First-principles data

LaCoH6 (R-3m, no. 166), (0001)-plane biaxial strain: -0.5% / r²SCAN / strain normal to the (0001) plane 0.310 %
alpha-B (R-3m), -2.4% biaxial strain in the (0001) plane / r²SCAN / strain normal to the (0001) plane 0.323 %
Pb4Cd2Se5Te (P-3m1, no. 164), (0001)-plane biaxial strain: +0.75% / HSE06 / strain normal to the (0001) plane -0.727 %
MgCN2 (R-3m, no. 166), (0001)-plane biaxial strain: +1% / r²SCAN / strain normal to the (0001) plane -0.291 %
NaLi2AcP2 (P-3m1), -3% biaxial strain in the (0001) plane / r²SCAN / strain normal to the (0001) plane 1.660 %
Cd4Zn3S5Te2 (R3m, no. 160), (0001)-plane biaxial strain: +1% / r²SCAN / strain normal to the (0001) plane -0.696 %
TiPdAl (P63/mmc, no. 194), (0001)-plane biaxial strain: +1% / r²SCAN / strain normal to the (0001) plane -1.059 %
MAX-phase Ta2GaC, (0001)-plane biaxial strain: -2.4% / r²SCAN / strain normal to the (0001) plane 2.319 %
PtPbBiO6 (P312, no. 149), (0001)-plane biaxial strain: +1.2% / r²SCAN / strain normal to the (0001) plane -1.776 %
Ga3AlPAs3 (P3m1), -2% biaxial strain in the (0001) plane / HSE06 / strain normal to the (0001) plane 0.806 %
InGa5As3Sb3 (P3m1, no. 156), (0001)-plane biaxial strain: +2.4% / r²SCAN / strain normal to the (0001) plane -1.179 %
BaIr2Cu (R3m, no. 160), (0001)-plane biaxial strain: -3.6% / r²SCAN / strain normal to the (0001) plane 1.777 %